DFT results

monoclinic CdO5SiTi [C2/c]
functional: r²SCAN + spin-orbit coupling
valence-band spin-splitting energy: 0.00 meV
spin-splitting parameter α of the valence band: 0.00 eV Å
energy separation of the spin-split conduction bands: 0.00 meV
spin-splitting coefficient αCB: 0.00 eV Å

monoclinic silver(I) fluorosulfate [P21]
functional: r²SCAN + spin-orbit coupling
valence-band spin-splitting energy: 1 meV
energy separation of the spin-split conduction bands: 0.00 meV

triclinic C5H6ClNO5 [P-1]
functional: r²SCAN + spin-orbit coupling
valence-band spin-splitting energy: 0.00 meV
spin-splitting parameter α of the valence band: 0.00 eV Å
energy separation of the spin-split conduction bands: 0.00 meV
spin-splitting coefficient αCB: 0.00 eV Å

monoclinic Cl6IRb [C2/c]
functional: r²SCAN + spin-orbit coupling
valence-band spin-splitting energy: 0.00 meV
spin-splitting parameter α of the valence band: 0.00 eV Å
energy separation of the spin-split conduction bands: 0.00 meV
spin-splitting coefficient αCB: 0.00 eV Å

monoclinic AgCuNa4P2 [C2/m]
functional: r²SCAN + spin-orbit coupling
valence-band spin-splitting energy: 0.00 meV
spin-splitting parameter α of the valence band: 0.00 eV Å
energy separation of the spin-split conduction bands: 0.00 meV
spin-splitting coefficient αCB: 0.00 eV Å

hexagonal Na2NbSe4Ta [P-6m2]
functional: r²SCAN + spin-orbit coupling
valence-band spin-splitting energy: 350 meV
energy separation of the spin-split conduction bands: 14 meV

trigonal Cl6KLaSr [P-31c]
functional: r²SCAN + spin-orbit coupling
valence-band spin-splitting energy: 0.00 meV
spin-splitting parameter α of the valence band: 0.00 eV Å
energy separation of the spin-split conduction bands: 0.00 meV
spin-splitting coefficient αCB: 0.00 eV Å

monoclinic AcAlCaS4 [P21/m]
functional: r²SCAN + spin-orbit coupling
valence-band spin-splitting energy: 0.00 meV
spin-splitting parameter α of the valence band: 0.00 eV Å
energy separation of the spin-split conduction bands: 0.00 meV
spin-splitting coefficient αCB: 0.00 eV Å